First-principles data

- Pb₇S₂Se₃Te₂ in P1̄, No. 2, Se-site O (site 1 of 2), 1-in-6 replacement: r²SCAN+rVV10 substitution energy -0.2 eV
- cubic Zr₃N₄, Zr-site Y, 1-in-12 replacement: r²SCAN+SOC substitution energy 1.5 eV
- Li₂BaCd₂Ge₂ in R3̄m, No. 166, Ge-site Ga, 1-in-8 replacement: MS-B86bl (remark: doubtful: it includes the strain energy of another functional's geometry) substitution energy 0.4 eV
- stannite-type Cu₂HgSnTe₄, Cu-site Pd, 1-in-8 replacement: AM05 (remark: doubtful: it includes the strain energy of another functional's geometry) substitution energy -0.1 eV
- Sr₃Ga₃Ge₂TaO₁₄ in P321, No. 150, Ge-site Al, 1-in-4 replacement: r²SCAN+rVV10 substitution energy -0.5 eV
- IrRh2Co4 in C2/m, Pd substituting for Rh, 1 in 10: hybrid DFT (HSE06) (remark: doubtful: it includes the strain energy of another functional's geometry) substitution energy -0.2 eV
- GeSiCSn in I2₁2₁2₁, No. 24, C-site B, 1-in-8 replacement: hybrid DFT (HSE06) (remark: doubtful) substitution energy -0.2 eV
- W₂Ag₂CuAl₃ in P4mm, No. 99, W-site Zr (next to 4 Ag, 4 Al and 4 Cu), 1-in-8 replacement: optB86b-vdW (remark: doubtful: it includes the strain energy of another functional's geometry) substitution energy -1.5 eV
- Ti₈MnCu₃ in P4/mmm, No. 123, Cu-site Cd (site 1 of 2), 1-in-12 replacement: SevenNet-0 (machine-learned potential) substitution energy 0.7 eV
- ordered Sn₀.₅Si₂Ge₁.₅C in Cm, No. 8, Si-site Al (next to 2 C), 1-in-12 replacement: DFT (r2SCAN) substitution energy -1.0 eV
- NbSn₅ in Pmma, No. 51, Nb-site vanadium, 1-in-4 replacement: BLYP (remark: doubtful: it includes the strain energy of another functional's geometry) substitution energy 0.5 eV
- La₄Zn₃Si₅ in P6̄m2, No. 187, Zn-site Ga (site 1 of 2), 1-in-9 replacement: DFT (r2SCAN) substitution energy -0.5 eV
- VSi₂ in P3₂12, No. 153, vanadium-site Bi, 1-in-9 replacement: hybrid DFT (HSE06) substitution energy 7.8 eV
- Pd₃Ni₃GeSi₂ in P31m, No. 157, Si-site Sb, 1-in-6 replacement: vdW-DF (remark: doubtful: it includes the strain energy of another functional's geometry) substitution energy 1.2 eV
- MgPbSnS₃ in P3m1, No. 156, Sn-site Ag (site 1 of 2), 1-in-8 replacement: r²SCAN+rVV10+SOC substitution energy 0.3 eV
- CdHgTe2 in P3m1, Bi substituting for Te (site 4 of 6), 1 in 24: BLYP (remark: doubtful: it includes the strain energy of another functional's geometry) substitution energy 1.2 eV
- LaIrAl₂ in R3m, No. 160, Ir-site Ni, 1-in-16 replacement: PET-OMat-S (machine-learned potential) substitution energy 1.0 eV
- Zr₆CoSi₂ in P31m, No. 157, Co-site Pt, 1-in-6 replacement: SevenNet-l3i5 (machine-learned potential) substitution energy -1.2 eV
- Au₅Al₂ in P1̄, No. 2, Al-site Zn, 1-in-8 replacement: vdW-DF (remark: doubtful: it includes the strain energy of another functional's geometry) substitution energy 0.5 eV
- Sc₂Pd₉Te in P4/mmm, No. 123, Te-site P, 1-in-4 replacement: DFT-PBEsol (remark: doubtful) substitution energy -0.5 eV
- CaC₂-III, C-site N (5-fold site), 1-in-16 replacement: DFT (LDA) (remark: doubtful: it includes the strain energy of another functional's geometry) substitution energy -2.2 eV
- scheelite-type BaMoO₄, Mo-site Co, 1-in-4 replacement: WC (remark: doubtful: it includes the strain energy of another functional's geometry) substitution energy 7.8 eV
- ScRu₂CoGa₄ in R3̄m, No. 166, Co-site Fe, 1-in-4 replacement: PET-OMat-S (machine-learned potential) substitution energy 0.5 eV
- CsPbBr₃ in Cmcm, No. 63, Br-site S (4-fold site), 1-in-18 replacement: DFT-PBEsol (remark: doubtful) substitution energy 2.4 eV